Formula, Symmetry, System, Theory, Result
Na3TeF, Pm-3m, at 6 GPa, DFT (LDA), lowest ω_opt(Γ) (< 0 if imaginary) 141.1 1/cm; average electronic part of the relative permittivity 4.252; isotropically averaged refractive index n(λ → ∞) 2.062; birefringence (n_e − n_o) 0.000
Co2 Cu1 Ti2, Immm, -, DFT-r2SCAN, lowest ω_opt(Γ) (< 0 if imaginary) 103.6 1/cm
Cs2 N2 Se1, R-3m, -, AM05, lowest ω_opt(Γ) (< 0 if imaginary) 57.98 1/cm
Al2 In6 O1, Fm-3m, -, DFT-r2SCAN, lowest ω_opt(Γ) (< 0 if imaginary) -43.77 1/cm
Cd1 Ga1 P1 Se1, R3m, -, GAM, lowest ω_opt(Γ) (< 0 if imaginary) 55.30 1/cm
ordered Ga0.5Al0.5Sb, Pmc21, -, PET-MAD-S 1.6+D3(BJ) (machine-learned potential), lowest ω_opt(Γ) (< 0 if imaginary) 42.31 1/cm; lattice thermal conductivity (κ_xx + κ_yy + κ_zz)/3 at room temperature 38.13 W/m-K; direction-averaged lattice contribution to the thermal conductivity at room temperature with every element isotopically pure 38.86 W/m-K
Cu1 Ga3 P2 Te2, P-4m2, -, DFT-r2SCAN, lowest ω_opt(Γ) (< 0 if imaginary) 50.85 1/cm
Mo3WS12, P1, -, DFT-r2SCAN, lowest ω_opt(Γ) (< 0 if imaginary) 17.33 1/cm
Nb1 Ni1 Sn1, F-43m, -, DFT-HSE06, lowest ω_opt(Γ) (< 0 if imaginary) 197.5 1/cm
B1 PbTe, -, under uniaxial strain of +1.5% in the [110] direction, DFT-PBEsol, lowest ω_opt(Γ) (< 0 if imaginary) 35.85 1/cm
Ag1 Si1 Y2, Amm2, -, DFT-PBEsol, lowest ω_opt(Γ) (< 0 if imaginary) 107.4 1/cm; electron-phonon coupling parameter 0.262; conduction-electron mean free path at room temperature 4.837 nm
Ru3 Sc2 Si3 Ti1, Amm2, -, DFT-PBEsol, lowest ω_opt(Γ) (< 0 if imaginary) 150.0 1/cm; electron-phonon coupling parameter 0.385; conduction-electron mean free path at room temperature 4.144 nm